SrPt₂Hg₃ [P6/mmm, #191], +2.25% shear strain between [0001] and [11-20]
functional: PBEsol
remark: without LO-TO splitting
highest Γ-point phonon frequency: 175 cm-1

In₂SbAsS₆ [Pmn2₁, #31]
functional: r2SCAN
remark: without LO-TO splitting
highest Γ-point phonon frequency: 380 cm-1

Ti₃Mn [Immm, #71]
functional: PET-OMAD-S (machine-learned potential)
remark: without LO-TO splitting
highest Γ-point phonon frequency: 286 cm-1

Mg2AuAg [I-4m2]
functional: PET-OMAD-S (machine-learned potential)
remark: without LO-TO splitting
highest Γ-point phonon frequency: 292 cm-1

Pt2CuIn [Cmmm]
functional: r2SCAN
remark: without LO-TO splitting
highest Γ-point phonon frequency: 210 cm-1

Ag₂CuPS₄ [I-4, #82]
functional: r2SCAN
remark: without LO-TO splitting
highest Γ-point phonon frequency: 479 cm-1

Ba₃As₂P₄N₈O₆ [P-1, #2], +1.2% uniaxial strain along [001]
functional: r2SCAN
remark: without LO-TO splitting
highest Γ-point phonon frequency: 1181 cm-1

MgSnF₆ [Fm-3m, #225], at 16 GPa
functional: PBEsol
remark: without LO-TO splitting
highest Γ-point phonon frequency: 784 cm-1